Calculated properties

Calculations on hexagonal TaW$_2$N$_3$ in P$\bar{6}$2c, hexagonal (+1.2% equibiaxial strain in (0001)) with PBE yield a lattice constant a of 5.083 Å, a lattice parameter c of 5.735 Å, a ρ$_{calc}$ of 15.29 g cm⁻³, an average nearest-neighbor distance ⟨d$_{NN}$⟩ of 2.219 Å, a shortest Ta nearest-neighbour distance of 2.220 Å and a largest Ta–ligand distance in the first coordination shell of 2.220 Å. Calculations on rhombohedral ordered In$_{0.8}$Ga$_{0.2}$Bi in R3m, rhombohedral (+1.5% equibiaxial strain in (0001)) with PBE yield a volume of 39.6 A^3/atom. Calculations on In3P2As in Imm2 with r2SCANh yield a calculated electronic band gap of 0.99 eV. Calculations on orthorhombic ordered Ga$_{0.75}$Al$_{0.25}$As in Pmm2, orthorhombic with GFN1-xTB (tight binding) yield a volume of 23.4 A^3/atom. Calculations on tetragonal Ca$_4$ZnBi in P4mm, tetragonal with r2SCAN (remark: doubtful) yield an electronic density of states near the Fermi level (within about 0.2 eV) of 0.458 states/eV per atom. Calculations on hexagonal PtAs in P6$_3$/mmc, hexagonal with PET-OMat-S (machine-learned potential) yield a bulk modulus of 140 GPa. Calculations on monoclinic ordered Ge$_{0.25}$Si$_{0.75}$ in Cm, monoclinic with GLLB-SC yield a hole eff. mass (directional harmonic avg.) of 0.205 m_0. Calculations on HfSi5N8 in I-4 with PET-MAD-S 1.6 (machine-learned potential) yield a volume of 10.5 A^3/atom. Calculations on HfV3Si8 in Amm2 (-1.5% uniaxial strain along [001]) with PBEsol yield a volume of 13.4 A^3/atom. With PBE, we obtain for hexagonal Mg$_4$LaCo in P$\bar{6}$2m, hexagonal a lattice constant a of 10.29 Å and a lattice parameter c of 4.422 Å. As measured, ZnSnAs2 (I-42d) has a band gap of 0.67 eV. Calculations on chalcopyrite ZnSnAs2 in I-42d with HSE06 yield a calculated electronic band gap of 0.59 eV. With PBE, we obtain for Co2ScSi2 in I4/mmm a ρ$_{calc}$ of 5.323 g cm⁻³, an average nearest-neighbor distance ⟨d$_{NN}$⟩ of 2.377 Å, a lattice constant a of 3.770 Å, a lattice parameter c of 9.612 Å and an average Sc-site bond length (16 nearest neighbors) of 2.987 Å. With PBEsol, we obtain for tetragonal BaPdNiAs$_2$ in I$\bar{4}$m2, tetragonal (+0.5% equibiaxial strain in (110)) a strain perpendicular to the (110) plane of -0.540 %. With PET-OMat-S (machine-learned potential), we obtain for cubic CuCd in Pm$\bar{3}$m, cubic (remark: without LO-TO splitting) a highest phonon wavenumber at q = 0 (without LO–TO splitting) of 154 1/cm. With PBE, we obtain for Hf3NbO8 in P-4m2 (+0.8% biaxial strain in the (110) plane) (remark: doubtful: the average over energy may be far from the value at the Fermi level itself, and can even change the other way) an electronic density of states near the Fermi level (within about 0.4 eV) of 0.262 states/eV per atom. Calculations on AlB5P6 in Amm2 with rev-vdW-DF2 yield a ΔE$_f$ of 0.11 eV per atom.